Crystal  Symmetry  System  Functional  Result  measured
trigonal plumbic oxide  P-3m1, #164  -  r²SCAN+rVV10  theoretical band gap 0.52 eV  PbO2 (β, P42/mnm): optical gap = 1.7 eV
BaZn2(PO4)2  P321  no spin  DFT-r2SCAN  heat of formation -2.50 eV atom⁻¹  -
NaBaCeBiO6  F-43m  -  DFT-r2SCAN  heat of formation -2.34 eV atom⁻¹  -
orthorhombic KBe4AsSe3  Amm2, #38  -  DFT-r2SCAN  cell volume per atom 21.9 Å³ per atom  -